First-principles data

Compound & Space group & System & Method & Remark & Result \\
\hline
monoclinic Co$_{3}$ZnCr$_{2}$O$_{8}$ & C2 & - & r2SCAN meta-GGA & - & largest spin moment on one atom 2.630 μB \\
hexagonal LuEu$_{2}$Ni$_{7}$C$_{2}$ & P6$_{3}$/mmc & - & PBE+U & - & largest spin moment on one atom 6.740 μB \\
tetragonal BaSrRuTiO$_{6}$ & P4/nmm & - & HSE06 hybrid DFT & - & largest spin moment on one atom 1.128 μB \\
EuFe9Ga2 & I41/amd & - & PBE+U & - & largest spin moment on one atom 6.720 μB \\
tetragonal Rb$_{4}$CuFeF$_{8}$ & I4/mcm & - & r2SCAN meta-GGA & - & largest spin moment on one atom 3.760 μB \\
NbV2MoO6 & R3 & - & PW91 & doubtful & largest spin moment on one atom 1.609 μB \\
cubic Cs$_{2}$LiMnC$_{6}$N$_{6}$ & Fm$\bar{3}$m & [110] axis strained uniaxially by -2% & DFT (PBE) & - & largest spin moment on one atom 1.796 μB; energy relative to the unstrained cell -0.900 meV/atom; uniaxial stress, positive in tension -0.168 GPa \\
monoclinic Li$_{3}$Cr$_{2}$Fe$_{2}$O$_{8}$ & C2/m & - & r2SCAN meta-GGA & - & largest spin moment on one atom 4.090 μB \\
monoclinic NaCoTi3O8 & Cm, No. 8 & - & r2SCAN meta-GGA & - & largest spin moment on one atom 2.920 μB \\
Ba2Ni3F10 & C2/m & - & PBE+U & - & largest spin moment on one atom 1.840 μB \\
Li4TaCo3O8 & R-3m & - & DFT (PBEsol) & - & largest spin moment on one atom 2.675 μB \\
trigonal Ba$_{2}$RuFeO$_{6}$ & P$\bar{3}$m1 & - & r2SCAN meta-GGA & - & largest spin moment on one atom 4.040 μB \\